Calculated properties

formula	space group	system	theory	result
monoclinic Mg2ZnO3	Cc	+2.4% biaxial strain in the (001) plane	DFT-PBEsol	E_strain 10.21 meV atom⁻¹; mean in-plane normal stress in the tension-positive convention 5.611 GPa
orthorhombic InAlPAs	Pmm2	+1.5% uniaxial strain along [001], other dimensions held	DFT (LDA)	E_strain 1.594 meV atom⁻¹; stress along the uniaxial loading direction (positive for tension) 1.509 GPa
MgCdGe2P3As	P1	+4.5% uniaxial strain along [010]	DFT-r2SCAN	E_strain 10.32 meV atom⁻¹; stress along the uniaxial loading direction (positive for tension) 3.337 GPa
NbCoSi	F-43m	+1.5% uniaxial strain along [111]	DFT (LDA)	E_strain 2.882 meV atom⁻¹; stress along the uniaxial loading direction (positive for tension) 4.368 GPa
InGaAl4N3P3	Cm	+3% uniaxial strain along [100]	DFT-r2SCAN	E_strain 7.511 meV atom⁻¹; stress along the uniaxial loading direction (positive for tension) 5.100 GPa
trigonal ZnAl2SnO6	P-3m1	+1.6% biaxial strain in the (0001) plane	vdW-DF2	E_strain 5.584 meV atom⁻¹; mean in-plane normal stress in the tension-positive convention 4.522 GPa
MgGeN2	R-3m	-1% biaxial strain in the (10-10) plane	PET-OMat-S+D3(BJ) (machine-learned potential)	E_strain 2.681 meV atom⁻¹; mean in-plane normal stress in the tension-positive convention -4.585 GPa
Ag8Al	I4/mmm	-3% biaxial strain in the (110) plane	GFN1-xTB (tight binding)	E_strain 7.534 meV atom⁻¹; mean in-plane normal stress in the tension-positive convention -2.434 GPa
orthorhombic Pb3SeTe2	Immm	+2% biaxial strain in the (001) plane	SevenNet-l3i5 (machine-learned potential)	E_strain 5.850 meV atom⁻¹; mean in-plane normal stress in the tension-positive convention 1.365 GPa
hexagonal tantalum(III) nitride	P-62m	-0.8% biaxial strain in the (0001) plane	PET-OMat-S (machine-learned potential)	E_strain 3.009 meV atom⁻¹; mean in-plane normal stress in the tension-positive convention -5.299 GPa
chalcopyrite zinc silicon nitride	-	-1% biaxial strain in the (001) plane	PET-OMAD-S (machine-learned potential)	E_strain 1.735 meV atom⁻¹; mean in-plane normal stress in the tension-positive convention -2.745 GPa
hexagonal Al5C3N	P63mc	-0.5% uniaxial strain along [11-20]	DFT (LDA)	E_strain 0.276 meV atom⁻¹; stress along the uniaxial loading direction (positive for tension) -1.519 GPa
tetragonal LiAg3I4	I-42m	+1% biaxial strain in the (001) plane	PBEsol+D3	E_strain 0.197 meV atom⁻¹; mean in-plane normal stress in the tension-positive convention 0.093 GPa
orthorhombic B2NP	Pmn21	-1.5% uniaxial strain along [010]	DFT-PBEsol	E_strain 3.558 meV atom⁻¹; stress along the uniaxial loading direction (positive for tension) -8.749 GPa
rhombohedral boron monoselenide	R-3m	-2% biaxial strain in the (0001) plane	rev-vdW-DF2	E_strain 11.66 meV atom⁻¹; mean in-plane normal stress in the tension-positive convention -5.898 GPa
tetragonal Y4FeRuNi2	I4/mmm	-2.25% biaxial strain in the (110) plane, other dimensions held	PET-OMat-S (machine-learned potential)	E_strain 12.49 meV atom⁻¹; mean in-plane normal stress in the tension-positive convention -4.975 GPa
In2Al5P3As4	R3m	-3% uniaxial strain along [0001]	r2SCAN+D4	E_strain 8.938 meV atom⁻¹; stress along the uniaxial loading direction (positive for tension) -4.097 GPa
trigonal dimagnesium silicate	P-3m1	+2% biaxial strain in the (0001) plane	DFT-r2SCAN	E_strain 6.058 meV atom⁻¹; mean in-plane normal stress in the tension-positive convention 4.478 GPa
Ca2MgN2	C2/m	-1% biaxial strain in the (001) plane	r2SCAN+D3(BJ)-ATM	E_strain 1.775 meV atom⁻¹; mean in-plane normal stress in the tension-positive convention -1.686 GPa
orthorhombic FeRu3Ga12	Amm2	+1.2% biaxial strain in the (001) plane	DFT-r2SCAN	E_strain 3.553 meV atom⁻¹; mean in-plane normal stress in the tension-positive convention 2.734 GPa
cubic dilithium oxide	Fm-3m	+2.4% biaxial strain in the (110) plane, other dimensions held	r2SCAN+D3(BJ)-ATM	E_strain 6.177 meV atom⁻¹; mean in-plane normal stress in the tension-positive convention 4.986 GPa
tetragonal carborundum	P42/mnm	+1.6% biaxial strain in the (001) plane	DFT-PBEsol	E_strain 7.552 meV atom⁻¹; mean in-plane normal stress in the tension-positive convention 7.145 GPa
rhombohedral Zn2SSe	R3m	+1% biaxial strain in the (0001) plane	Stillinger-Weber (force field)	E_strain 1.799 meV atom⁻¹; mean in-plane normal stress in the tension-positive convention 1.326 GPa
hexagonal LaCuO2	P63/mmc	+1% biaxial strain in the (0001) plane	PBEsol+D3(BJ)	E_strain 1.751 meV atom⁻¹; mean in-plane normal stress in the tension-positive convention 1.744 GPa
K2CaCdSb2	P-4m2	+2.4% uniaxial strain along [100]	r2SCAN+rVV10+SOC	E_strain 2.658 meV atom⁻¹; stress along the uniaxial loading direction (positive for tension) 1.034 GPa
trigonal GeSi2	P-3m1	+3% biaxial strain in the (0001) plane, other dimensions held	GFN1-xTB (tight binding)	E_strain 21.68 meV atom⁻¹; mean in-plane normal stress in the tension-positive convention 4.570 GPa
ReB2-type RuB2	P63/mmc	+1% uniaxial strain along [0001]	PET-OMAD-S (machine-learned potential)	E_strain 1.594 meV atom⁻¹; stress along the uniaxial loading direction (positive for tension) 6.055 GPa
wurtzite boron monophosphide	-	+0.8% uniaxial strain along [11-20]	DFT-r2SCAN	E_strain 0.918 meV atom⁻¹; stress along the uniaxial loading direction (positive for tension) 3.303 GPa
tetragonal LiLa2CuO2S2	P-4m2	-0.8% biaxial strain in the (100) plane	PBEsol+D3	E_strain 1.157 meV atom⁻¹; mean in-plane normal stress in the tension-positive convention -1.449 GPa
trigonal MgCdSTe	P3m1	+1% uniaxial strain along [0001]	PBEsol+D3(BJ)	E_strain 0.461 meV atom⁻¹; stress along the uniaxial loading direction (positive for tension) 0.565 GPa
orthorhombic BeZnSeTe	Pmm2	+0.5% uniaxial strain along [001]	PET-OMat-S+D3(BJ) (machine-learned potential)	E_strain 0.101 meV atom⁻¹; stress along the uniaxial loading direction (positive for tension) 0.299 GPa
In4AsPSb2	Cm	+1.2% shear strain between [010] and [100]	r2SCAN+SOC	E_strain 0.279 meV atom⁻¹; tangential stress 0.241 GPa